{"compound": "δ-ZnCl2 cut to expose its (100) plane", "system": "reaction Zn* + 2 Cl* + TMEDA(g) → Zn vacancy + ZnCl2(TMEDA)(g) (TMEDA = tetramethylethylenediamine) at a top Zn atom (originally bonded to 4 Cl), 1.82 nm² cell", "method": "ωB97M-V//r2SCAN+rVV10", "remark": "not checked against measurements", "ΔE_rxn per atom removed (overall reaction) [eV]": 0.58}
{"compound": "substitutional N at the O site in a-InGaZnO with In:Ga:Zn = 2:1:3", "system": "at an O site originally bonded to Ga at 1.86 Å, Zn at 1.95 Å, Ga at 1.95 Å, Fermi level at the conduction band minimum, against ½N2 and ½O2", "method": "HSE06 (relaxed in HSE06)", "remark": "a learned potential made the glass; not checked against measurements, and a related check on crystals missed; one site in one model; the glass itself moved as HSE06 relaxed it", "ΔEf (charge +1) [eV]": 5.04, "ΔEf (charge -1) [eV]": 3.56}
{"compound": "amorphous indium zinc oxide with an atomic In:Zn ratio of 1:2", "system": "O atom (bonded to 1 In and 3 Zn; 3.41 Å from the defect) at interstitial H (charge -1; as a hydroxyl; nearest metals Zn at 2.5 Å, Zn at 2.5 Å, Zn at 2.7 Å, In at 2.9 Å and Zn at 3.1 Å)", "method": "DFT-r2SCAN", "remark": "not checked against measurements; a learned potential made the glass; it may ionize in a larger cell; metals trap two of the electrons, and in HSE06 such forms are almost never as stable as charge +1; includes a lasting rearrangement of the glass; without the cell's charged background, about 0.2 eV higher per unit of positive charge; with the core hole its sign may differ", "initial-state ΔBE(O 1s) vs. the O mean in the defect-free film [eV]": -0.32, "initial-state O 1s core-level binding energy shift relative to the same atom in the defect-free structure [eV]": -0.34}
{"compound": "gas-phase reaction AlMe2I → AlMeI + Me", "method": "r2SCAN-D4//PBE0-D3(BJ)", "remark": "not checked against measurements", "ΔH_diss(298 K) of the bond [kJ mol⁻¹]": 313.0}
{"compound": "CHNH(a) → CNH(a) + H(a) on the Si-terminated (111) face of TiSi2, Strukturbericht C54", "method": "harmonic transition-state theory on r2SCAN+rVV10//rev-vdW-DF2", "remark": "the same calculation in rev-vdW-DF2 missed its lab check on barriers; the surface itself rearranges", "log10 of the reverse reaction rate per site in s⁻¹ at unit coverages and 300 °C": 7.7}
{"compound": "α-cristobalite SiO2(101) with 4.9 single silanols per nm²", "system": "etch step (*NH)2(*O)SiF + CH3F(g) → (*NH)(*O)SiF2 + *NH(CH3) (CH3F breaking the Si-N back bond; NH in place of two of the site's O neighbours), 1.63 nm² cell", "method": "r2SCAN+rVV10", "bond length of the newly formed Si–F bond in the product state [angstrom]": 1.61, "bond length of the newly formed N–C bond in the product state [angstrom]": 1.47}
{"compound": "amorphous indium gallium oxide with an atomic In:Ga ratio of 3:1", "system": "O atom (bonded to 2 In and 1 Ga; 3.59 Å from the defect) at interstitial H (charge -1; as H on metal; nearest metals In at 1.8 Å, In at 2.2 Å, In at 2.5 Å, In at 3.0 Å and In at 3.1 Å)", "method": "DFT-r2SCAN", "remark": "such values missed their lab check; a learned potential made the glass; usually not the lowest form at this charge", "¹⁷O quadrupolar coupling constant C_Q [MHz]": 5.75, "electric field gradient asymmetry parameter": 0.44}
{"compound": "SiH2Cl2 adsorbed on diamond(100)-(2×1), with one H on each dimer atom", "system": "coverage 0.99 per nm², intact", "method": "r2SCAN+rVV10", "total Bader charge summed over the adsorbate atoms, net of nuclear charge [e]": -0.01, "adsorbate-induced shift of the vacuum level [eV]": -0.08}
{"compound": "hexagonal wurtzite Al0.67Sc0.33N(0001) slab between the Si-terminated (111) surfaces of two CoSi2 electrodes shorted together", "system": "8 cation planes thick, ordered alloy with zigzag chains of the rarer cation, fluorite-type CoSi2 strained to fit the film, abrupt single-domain model, polarized from bottom to top, with one N moved from the film's outermost layer into the electrode at the top interface, one per 83 Å², neutral cell", "method": "PBEsol with a finer k-mesh on r2SCAN+rVV10 geometries", "remark": "not checked against measurements; an electrode reconstructed", "energy cost of moving the N atom from the film into the electrode [eV]": 4.05}
{"compound": "InGaZnO4", "space_group": "P2/m", "system": "pair made of zinc on the gallium site and zinc on the gallium site, Ga and Zn ordered in rows, charge -1, spin 1/2, about Cs symmetry, nucleus: O with 1 Zn at 1.98 Å and 3 In at 2.17 Å, 2.87 Å from the atom with the most spin", "method": "DFT-HSE06", "¹⁷O HFC principal value Aii (lowest in magnitude) [MHz]": 0.47, "¹⁷O principal hyperfine coupling constant (middle by magnitude) [MHz]": 0.55, "¹⁷O HFC principal value Aii (greatest in magnitude) [MHz]": -17.2, "core correction A1c to the ¹⁷O Fermi-contact hyperfine coupling [MHz]": 4.88}
{"compound": "substitutional Ru at the Si site 1.4 Å below the Si-terminated (011) surface of MnP-type RhSi", "system": "axes b < a < c", "method": "rev-vdW-DF2", "remark": "this method missed its lab check on pure metals", "substitution energy of Ru for Si relative to bulk Ru and bulk Si [eV]": 3.44, "energy of segregation from the corresponding site 4.2 Å deep to this site (negative if favorable) [eV]": -0.52}
{"compound": "pseudomorphic Ni on Ir(100)", "method": "r2SCAN+rVV10", "remark": "this method missed its lab check on wetting", "incremental formation energy per atom of layer 1 vs. unstrained bulk metal (negative values indicate wetting) [eV]": -0.31, "ΔEf (ML 2) per atom vs. unstrained bulk metal [eV]": 0.19, "ΔEf (ML 3) per atom vs. unstrained bulk metal [eV]": 0.09, "first-monolayer wetting energy per unit area relative to the bulk metal (negative = wetting) [J/m²]": -0.67, "−E_ads per atom for the first monolayer, relative to free atoms (positive = bound) [eV]": 5.16, "E_buried − E_overlayer per film atom, for the first monolayer under the top substrate layer [eV]": 0.50}
{"compound": "the Σ13 (111) twist grain boundary in fcc Ir", "method": "PBEsol+SOC + Landauer transport", "remark": "the same calculation in r2SCAN missed its lab check", "specific resistance [fΩ m²]": 0.457, "mean electron reflection probability [%]": 45.3, "area-normalized Landauer conductance [×10¹⁵ S/m²]": 0.9924}
{"compound": "gaseous BFBr2", "system": "name: dibromofluoroborane", "method": "ωB97X-D3(BJ)", "B–F distance [angstrom]": 1.313, "centre-to-ligand B–Br distance [angstrom]": 1.900, "angle Br-B-Br [degrees]": 121, "Br–B–F angle [degrees]": 119}
{"compound": "Cl-covered Si(110)", "system": "band of the Si-Cl stretch of Cl bonded to Si (one mode per cell) at the reacting site before the step SiCl2(g) + Cl* → SiCl3* (at a surface Si atom), 1.3 nm² cell", "method": "r2SCAN+rVV10", "harmonic normal-mode frequency [1/cm]": 555}
{"compound": "amorphous HfO2 with 6.7 OH per nm²", "system": "tricarbonyl(trimethylenemethane)ruthenium adsorbed on a full inhibitor layer of butylphosphonic acid (bound by BuPO3H2 + OH* → PC4H10O3* + H2O; 3.3 per nm²), less one molecule per cell,, 1.19 nm² cell", "method": "transition-state theory on HSE06-D3(BJ)//r2SCAN+rVV10", "remark": "not checked against measurements; one patch of a glass that a learned potential made; with estimated vibrations", "Arrhenius Ea for molecular desorption at 250 °C [eV]": 0.85, "log10 of the molecular desorption rate constant in s⁻¹ at 150 °C": 7.4, "log10 of the molecular desorption rate constant in s⁻¹ at 250 °C": 9.4, "log10 of the molecular desorption rate constant in s⁻¹ at 350 °C": 10.7}
{"compound": "interstitial H near the interface of SiO2 on the polar faces of GaN", "system": "2.2 Å into the GaN from interface 2, the N face, (000-1), of GaN against SiO2, bonded to 1 N at charge +1, bonded to 3 Ga at charge -1", "method": "TASK", "remark": "one site in one model; the same calculation in HSE06 missed its lab check", "+1/-1 trap level above the GaN valence band edge [eV]": 2.59}
{"compound": "bixbyite In2O3", "space_group": "Ia-3", "system": "pair made of magnesium on the indium site and silicon on the indium site, charge 0, on the In site with 6 O at 2.13 to 2.23 Å, atom: Mg with 5 O at 2.05 to 2.17 Å, part of the defect", "method": "PBEsol ΔSCF on r2SCAN geometries", "remark": "such values missed their lab check, which had only other elements; the frozen core may make Mg's shifts 10 to 20% too large", "Mg 2p XPS chemical shift vs. Mg on the In site (q = -1) [eV]": 0.63}
{"compound": "the reaction Rh(CO)4* → Rh(CO)3* + CO* on Rh(111) precovered with 4.0 CO per nm²", "system": "1.01 nm² cell", "method": "optB88-vdW//rev-vdW-DF2", "remark": "the same calculation in rev-vdW-DF2 missed its lab check on clean surfaces' barriers", "reverse barrier referenced to the products adsorbed separately [eV]": 0.50}
{"compound": "Mo(110), with half a layer of O in threefold hollows (2×1)", "system": "F atom (bonded to C; one of 6 alike) of intact adsorbed hexafluoroacetylacetone (enol), coverage 0.89 per nm²", "method": "PBEsol ΔSCF on r2SCAN+rVV10 geometries", "remark": "its lab check passed, but had no case like this; at best metastable, as a reacted form is lower", "binding energy of the F 1s photoemission line (zero at the Fermi level, calibrated using one measured line) [eV]": 687.40}
{"compound": "CH2OH adsorbed on N/Ti-terminated TiN(100)", "method": "rev-vdW-DF2", "remark": "this method missed its lab check", "formation energy E_f with respect to gaseous CH4, H2O and H2 [eV]": 1.20}
{"compound": "an isolated pair of neutral Pd and Hf atoms", "system": "lowest electronic state found, the interaction energy over the bare nuclei's repulsion", "method": "scalar-relativistic r2SCAN", "remark": "not checked against measurements; lacks spin-orbit coupling, which matters here", "screening function χ at an internuclear separation of 1.8 Å": 9.85e-06, "screening function χ at an internuclear separation of 2 Å": -0.000113, "screening function χ at an internuclear separation of 2.2 Å": -0.000161}
{"compound": "Nb", "space_group": "Im-3m", "system": "vacancy of Nb", "method": "DFT-PBEsol", "remark": "this method makes the host too soft in shear; this method missed its lab check", "change in defect formation energy at -1.5% volumetric strain under hydrostatic deformation [meV]": -141, "change in defect formation energy at +1.5% volumetric strain under hydrostatic deformation [meV]": 128, "formation energy relative to the unstrained crystal at -2% biaxial strain in the (110) plane [meV]": -178, "formation energy relative to the unstrained crystal at +2% biaxial strain in the (110) plane [meV]": 23, "formation energy relative to the unstrained crystal at -1% strain under [100] uniaxial stress [meV]": -36, "formation energy relative to the unstrained crystal at +1% strain under [100] uniaxial stress [meV]": 20}
{"compound": "(001)-cut slab of alpha-PbO2-type TiO2 (Pbcn) with 4 cationic layers and vacuum on both sides", "system": "indexed on a 4.5 × 5.5 × 4.9 Å cell, bare", "method": "HSE06 on r2SCAN+rVV10 geometries", "remark": "this method missed its lab check; the k-mesh can miss a band edge", "bulk-referenced ionization potential (average of the two surfaces) [eV]": 8.17}